DFT results

r²SCAN run on LaMg2Ni2 (C2/m), (010) surface, ending in LaMg2Ni2 over LaMg2Ni2 finished: specific surface energy = 1.12 J/m²